Calculated properties

An O atom (bonded to 4 In at 2.15 to 2.30 Å) in amorphous In-Zn mixed oxide with a molar In-to-Zn ratio of 1:2 (quenched structure 4, no defects) was studied in r2SCAN with semicore states (remark: such values missed their lab check; a learned potential made the glass; the sign means little, as η is near 1), where its ¹⁷O quadrupolar coupling constant C_Q equals -1.93 MHz.

An O atom (bonded to 1 Ga and 3 Zn; 3.47 Å from the defect) at an O vacancy holding one H (charge +1; as H on metal; the missing O was bonded to 1 Ga and 3 Zn; nearest metals Zn at 2.0 Å, Zn at 2.0 Å, Ga at 2.1 Å, Zn at 2.1 Å and Ga at 3.2 Å) in amorphous Ga-Zn oxide (Ga:Zn = 1:1) was studied in r2SCAN (remark: such values missed their lab check; a learned potential made the glass), where its ¹⁷O quadrupolar coupling constant C_Q equals -2.44 MHz and its EFG tensor asymmetry equals 0.37.

Within r2SCAN with semicore states, an O atom (bonded to 2 Ga at 1.84 to 1.90 Å) in non-crystalline Ga2O3 (quenched structure 6, no defects) (remark: such values missed their lab check; a learned potential made the glass) is found to have a ¹⁷O quadrupolar coupling constant C_Q of -4.72 MHz.

An O atom (neighbours Ga at 1.90 Å (which has 4 O), Zn at 2.03 Å (4 O), In at 2.08 Å (4 O), In at 2.41 Å (5 O); 2.58 Å from the defect) at an O vacancy (charge +2; the missing O was bonded to 4 In; nearest metals In at 2.0 Å, In at 2.3 Å, In at 2.3 Å, In at 2.4 Å and Ga at 3.8 Å) in amorphous In-Ga-Zn oxide (In:Ga:Zn = 2:3:1) was studied in r2SCAN (remark: such values missed their lab check; a learned potential made the glass; includes a lasting rearrangement of the glass), where its ¹⁷O quadrupolar coupling constant C_Q equals -3.62 MHz and its EFG tensor asymmetry equals 0.57.

Within LAK on r2SCAN geometries, an O atom (bonded to 1 Ga and 3 Zn at 1.88 to 2.47 Å) in amorphous Ga-Zn mixed oxide with a molar Ga-to-Zn ratio of 2:1 (quenched structure 3, no defects) (remark: such values missed their lab check; a learned potential made the glass) is found to have a ¹⁷O quadrupolar coupling constant C_Q of 3.12 MHz.

An O atom (bonded to 3 Ga at 1.81 to 1.96 Å) in amorphous Ga-Zn oxide (Ga:Zn = 5:1) (defect-free, quenched sample 4) was studied in LAK on r2SCAN geometries (remark: such values missed their lab check; a learned potential made the glass), where its ¹⁷O quadrupolar coupling constant C_Q equals 4.78 MHz.

Within r2SCAN with semicore states, an O atom (bonded to 4 In at 2.19 to 2.29 Å) in amorphous In-Zn oxide (In:Zn = 2:1) (defect-free, quenched sample 7) (remark: such values missed their lab check; a learned potential made the glass) is found to have a ¹⁷O quadrupolar coupling constant C_Q of -1.98 MHz.

Within LAK on r2SCAN geometries, an O atom (bonded to 2 In and 1 Ga; to 1 In and 2 Ga without the defect; 1.51 Å from the defect) at an O vacancy (charge +2; the missing O was bonded to 1 In and 2 Ga; nearest metals Ga at 2.1 Å, In at 2.1 Å, Ga at 2.6 Å, Ga at 3.0 Å and In at 3.5 Å) in amorphous InGaZnO_x (In/Ga/Zn molar ratio 1/4/1) (remark: such values missed their lab check; a learned potential made the glass) is found to have a ¹⁷O quadrupolar coupling constant C_Q of 4.54 MHz.

Within LAK on r2SCAN geometries, an O atom (bonded to 3 In and 1 Ga at 1.94 to 2.34 Å) in amorphous In-Ga mixed oxide with a molar In-to-Ga ratio of 2:1 (quenched structure 6, no defects) (remark: such values missed their lab check; a learned potential made the glass) is found to have a ¹⁷O quadrupolar coupling constant C_Q of -2.52 MHz.

Within HSE06 on r2SCAN geometries, an O atom (bonded to 1 In and 3 Zn; to 1 In and 2 Zn without the defect; 3.02 Å from the defect) at interstitial H (charge -1; as a hydroxyl; nearest metals Zn at 2.5 Å, Zn at 2.6 Å, Zn at 2.6 Å, Zn at 2.7 Å and In at 2.7 Å) in amorphous In-Zn mixed oxide with a molar In-to-Zn ratio of 1:5 (remark: such values missed their lab check; a learned potential made the glass; it may ionize in a larger cell; metals trap two of the electrons, and in HSE06 such forms are almost never as stable as charge +1; includes a lasting rearrangement of the glass) is found to have a ¹⁷O quadrupolar coupling constant C_Q of 1.84 MHz.

Within LAK on r2SCAN geometries, an O atom (bonded to 1 In and 2 Zn; 3.75 Å from the defect) at interstitial H (charge +1; as a hydroxyl; nearest metals Ga at 2.5 Å, In at 2.7 Å, Ga at 2.9 Å, In at 3.1 Å and Zn at 3.1 Å) in InGaZnO4 (amorphous, quench rate = 3 K/ps) (remark: such values missed their lab check; a learned potential made the glass) is found to have a ¹⁷O quadrupolar coupling constant C_Q of 3.99 MHz.

Within r2SCAN with semicore states, an O atom (bonded to 3 In at 2.02 to 2.26 Å) in amorphous In-Ga oxide (In:Ga = 3:1) (defect-free, quenched sample 6) (remark: such values missed their lab check; a learned potential made the glass) is found to have a ¹⁷O quadrupolar coupling constant C_Q of 5.32 MHz.

Within r2SCAN, an O atom (bonded to 2 In and 2 Zn; 3.64 Å from the defect) at interstitial H (charge +1; as a hydroxyl; nearest metals Zn at 2.4 Å, Zn at 2.6 Å, Zn at 2.8 Å, Ga at 2.9 Å and In at 3.0 Å) in amorphous InGaZnO_x (In/Ga/Zn molar ratio 1/1/2) (remark: such values missed their lab check; a learned potential made the glass; includes a lasting rearrangement of the glass) is found to have a ¹⁷O quadrupolar coupling constant C_Q of 2.56 MHz and an EFG tensor asymmetry of 0.40.

Within r2SCAN with semicore states, an O atom (bonded to 3 In at 2.04 to 2.09 Å) in amorphous In-Zn oxide (In:Zn = 5:1) (defect-free, quenched sample 5) (remark: such values missed their lab check; a learned potential made the glass) is found to have a ¹⁷O quadrupolar coupling constant C_Q of 5.15 MHz.

Within LAK on r2SCAN geometries, an O atom (neighbours In at 2.01 Å (which has 5 O), In at 2.05 Å (5 O), In at 2.09 Å (5 O); 2.54 Å from the defect) at an O vacancy with one H 2.9 Å away (charge -1; as H on metal; the missing O was bonded to 2 In, 1 Ga and 1 Zn; the metals nearest to the vacant site are In at 1.4 Å, Ga at 1.7 Å, In at 2.5 Å, Zn at 2.5 Å and In at 3.6 Å) in amorphous InGaZnO_x (In/Ga/Zn molar ratio 3/1/1) (remark: such values missed their lab check; a learned potential made the glass; metals trap two of the electrons, and in HSE06 such forms are almost never as stable as charge +1) is found to have a ¹⁷O quadrupolar coupling constant C_Q of 4.33 MHz and an EFG tensor asymmetry of 0.59.

An O atom (neighbours Ga at 1.86 Å (which has 4 O), Ga at 1.90 Å (4 O), Ga at 1.92 Å (4 O); 3.82 Å from the defect) at an O vacancy (charge +2; the missing O was bonded to 1 In and 2 Ga; nearest metals In at 1.9 Å, Ga at 2.0 Å, Ga at 2.6 Å, Ga at 2.7 Å and In at 3.3 Å) in amorphous In-Ga mixed oxide with a molar In-to-Ga ratio of 1:5 was studied in r2SCAN (remark: such values missed their lab check; a learned potential made the glass; includes a lasting rearrangement of the glass), where its ¹⁷O quadrupolar coupling constant C_Q equals 5.04 MHz and its EFG tensor asymmetry equals 0.51.